Q: What does HSE06 hybrid DFT give for Mg on Ga's site next to P on N's site in wurtzite GaN (P63mc) (charge 0, spin 1/2, about C3v symmetry, nucleus: Ga with 3 N at 1.92 to 1.95 Å and 1 P at 2.23 Å, 2.23 Å from the atom with the most spin, mean of 3 alike) (remark: the isotropic part lacks core polarization)?
A: The smallest-magnitude principal value of the ⁶⁹Ga hyperfine tensor is -36.2 MHz, the intermediate-magnitude principal value of the ⁶⁹Ga hyperfine tensor is -46.5 MHz and the largest-magnitude principal value of the ⁶⁹Ga hyperfine tensor is -47.4 MHz.

Task: estimate the HSE06 hybrid DFT result for In on Ga's site next to interstitial O in β-Ga2O3 (C2/m) (charge -1, spin 1/2, on the Ga site with 6 O at a mean 2.00 Å, about C1 symmetry, nucleus: Ga with 6 O at 1.85 to 2.10 Å, 3.36 Å from the atom with the most spin) (remark: this charge is never the stable one; the isotropic part lacks core polarization).
Answer: smallest-magnitude principal value of the ⁶⁹Ga hyperfine tensor -25.8 MHz, intermediate-magnitude principal value of the ⁶⁹Ga hyperfine tensor -27.1 MHz and largest-magnitude principal value of the ⁶⁹Ga hyperfine tensor -27.5 MHz